DFT results

Crystal	Space group	experiment	Method	Result
wurtsalt N2ZnZr	P3m1, #156	-	a calculation of effective masses (r2SCAN on HSE06's structure, without spin-orbit coupling)	electron DOS mass 8.93 m₀; hole density-of-states effective mass 1.23 m₀; average hole effective mass 0.61 m₀; minimum interband spacing to the next-higher band over near-edge electron states 1.52 eV; lightest principal electron mass 0.99 m₀; maximum directional electron effective mass 7.43 m₀
InGeAsO6	P42nm	-	r2SCAN+rVV10	electron DOS mass 0.23 m₀; hole density-of-states effective mass 1.67 m₀; minimum interband spacing to the next-higher band over near-edge electron states 2.14 eV; lightest principal electron mass 0.21 m₀; maximum directional electron effective mass 0.25 m₀; abs(E_c↑ − E_c↓) 0.00 eV
8H-SiC	P63mc	SiC (α, wurtzite, P63mc): electron mass 0.6 m_e	DFT (r2SCAN)	electron DOS mass 0.84 m₀; hole density-of-states effective mass 2.09 m₀; minimum interband spacing to the next-higher band over near-edge electron states 0.16 eV; lightest principal electron mass 0.35 m₀; maximum directional electron effective mass 0.42 m₀; energy separation to the next conduction band at the CBM 0.35 eV
BiNaO4Ti	P2/c, #13	-	r2SCAN+rVV10	electron DOS mass 2.55 m₀; hole density-of-states effective mass 3.65 m₀; minimum interband spacing to the next-higher band over near-edge electron states 0.00 eV; lightest principal electron mass 0.49 m₀; abs(E_c↑ − E_c↓) 0.00 eV; energy separation to the next conduction band at the CBM 0.22 eV
Be3MgS6Zn2	Pna21, #33	-	DFT (r2SCAN)	electron DOS mass 2.04 m₀; hole density-of-states effective mass 1.47 m₀; minimum interband spacing to the next-higher band over near-edge electron states 0.00 eV; lightest principal electron mass 0.47 m₀; maximum directional electron effective mass 2.96 m₀; abs(E_c↑ − E_c↓) 0.00 eV
Ag8Cs2Na2O20Rb3V5	I222, #23	-	r2SCAN+rVV10	electron DOS mass 1.91 m₀; hole density-of-states effective mass 2.32 m₀; minimum interband spacing to the next-higher band over near-edge electron states 0.08 eV; lightest principal electron mass 0.90 m₀; energy separation to the next conduction band at the CBM 0.13 eV; smallest separation ΔE_min to the next band for near-edge hole states 0.16 eV
GaMg8Se12Zn3	Cm, #8	-	r2SCAN, without spin-orbit coupling, at 300 K	electron DOS mass 0.48 m₀; hole density-of-states effective mass 2.90 m₀
BeSiN2	P41212	-	DFT (r2SCAN)	electron DOS mass 0.80 m₀; hole density-of-states effective mass 1.53 m₀; minimum interband spacing to the next-higher band over near-edge electron states 0.13 eV; lightest principal electron mass 0.45 m₀; maximum directional electron effective mass 0.64 m₀; abs(E_c↑ − E_c↓) 0.00 eV
ZnBeO2	I-42d	-	DFT (r2SCAN)	electron DOS mass 0.38 m₀; hole density-of-states effective mass 2.18 m₀; minimum interband spacing to the next-higher band over near-edge electron states 2.90 eV; lightest principal electron mass 0.38 m₀; maximum directional electron effective mass 0.41 m₀; abs(E_c↑ − E_c↓) 0.00 eV
B3Ga2O9Tl	P-3c1, #165	-	r2SCAN+rVV10	electron DOS mass 0.76 m₀; hole density-of-states effective mass 10.32 m₀; minimum interband spacing to the next-higher band over near-edge electron states 0.00 eV; lightest principal electron mass 0.53 m₀; maximum directional electron effective mass 1.79 m₀; abs(E_c↑ − E_c↓) 0.00 eV
zircon-type holmium orthovanadate	-	-	r2SCAN+rVV10	electron DOS mass 1.19 m₀; hole density-of-states effective mass 6.06 m₀; minimum interband spacing to the next-higher band over near-edge electron states 0.61 eV; lightest principal electron mass 0.98 m₀; maximum directional electron effective mass 1.36 m₀; abs(E_c↑ − E_c↓) 0.00 eV
CsPrTe2	R-3m, #166	-	r2SCAN+rVV10	electron DOS mass 1.23 m₀; hole density-of-states effective mass 1.13 m₀; minimum interband spacing to the next-higher band over near-edge electron states 1.97 eV; lightest principal electron mass 0.42 m₀; maximum directional electron effective mass 0.66 m₀; abs(E_c↑ − E_c↓) 0.00 eV
BaGeLi2S4	I-42m, #121	-	DFT (r2SCAN)	electron DOS mass 0.46 m₀; hole density-of-states effective mass 1.04 m₀; minimum interband spacing to the next-higher band over near-edge electron states 2.07 eV; lightest principal electron mass 0.40 m₀; maximum directional electron effective mass 0.50 m₀; abs(E_c↑ − E_c↓) 0.00 eV
Br4CsTb	P-1, #2	-	r2SCAN+rVV10	electron DOS mass 2.22 m₀; hole density-of-states effective mass 5.98 m₀; minimum interband spacing to the next-higher band over near-edge electron states 0.30 eV; lightest principal electron mass 1.02 m₀; maximum directional electron effective mass 4.23 m₀; abs(E_c↑ − E_c↓) 0.00 eV
ordered Ge0.75Si0.25O2	P21/c, #14	-	DFT (r2SCAN)	electron DOS mass 0.32 m₀; hole density-of-states effective mass 1.36 m₀; minimum interband spacing to the next-higher band over near-edge electron states 2.09 eV; lightest principal electron mass 0.28 m₀; maximum directional electron effective mass 0.36 m₀; abs(E_c↑ − E_c↓) 0.00 eV
CsGaSe2	C2/c, #15	-	r2SCAN, without spin-orbit coupling, at 300 K	electron DOS mass 1.92 m₀; hole density-of-states effective mass 3.42 m₀
FO5SSb	P21/c, #14	-	r2SCAN+rVV10	electron DOS mass 0.48 m₀; hole density-of-states effective mass 14.74 m₀; minimum interband spacing to the next-higher band over near-edge electron states 1.02 eV; lightest principal electron mass 0.40 m₀; maximum directional electron effective mass 0.57 m₀; abs(E_c↑ − E_c↓) 0.00 eV
zinc thioaluminate	I-4, #82	-	DFT (r2SCAN)	electron DOS mass 0.55 m₀; hole density-of-states effective mass 3.95 m₀; minimum interband spacing to the next-higher band over near-edge electron states 0.11 eV; lightest principal electron mass 0.38 m₀; maximum directional electron effective mass 0.86 m₀; abs(E_c↑ − E_c↓) 0.00 eV
cadmium chloride	P42/mnm, #136	-	r2SCAN+rVV10	electron DOS mass 0.33 m₀; hole density-of-states effective mass 3.51 m₀; minimum interband spacing to the next-higher band over near-edge electron states 3.05 eV; lightest principal electron mass 0.31 m₀; maximum directional electron effective mass 0.35 m₀; abs(E_c↑ − E_c↓) 0.00 eV
HoSbO4	P-1	-	r2SCAN+rVV10	electron DOS mass 0.49 m₀; hole density-of-states effective mass 11.71 m₀; minimum interband spacing to the next-higher band over near-edge electron states 1.61 eV; lightest principal electron mass 0.45 m₀; maximum directional electron effective mass 0.57 m₀; abs(E_c↑ − E_c↓) 0.00 eV
MgHf7O6N6	Pa-3	-	r2SCAN, without spin-orbit coupling, at 300 K	electron DOS mass 0.59 m₀; hole density-of-states effective mass 3.67 m₀
AsIrS	Pca21, #29	-	r2SCAN, without spin-orbit coupling, at 300 K	electron DOS mass 0.66 m₀; hole density-of-states effective mass 3.07 m₀
BaCaHfO4	Cmcm	-	a calculation of effective masses (r2SCAN on HSE06's structure, without spin-orbit coupling)	electron DOS mass 1.74 m₀; hole density-of-states effective mass 6.03 m₀; average hole effective mass 2.29 m₀; minimum interband spacing to the next-higher band over near-edge electron states 0.03 eV; lightest principal electron mass 0.89 m₀; maximum directional electron effective mass 4.11 m₀
Ge2O6Si	P42/mnm, #136	-	DFT (r2SCAN)	electron DOS mass 0.34 m₀; hole density-of-states effective mass 1.35 m₀; minimum interband spacing to the next-higher band over near-edge electron states 2.03 eV; lightest principal electron mass 0.30 m₀; maximum directional electron effective mass 0.37 m₀; abs(E_c↑ − E_c↓) 0.00 eV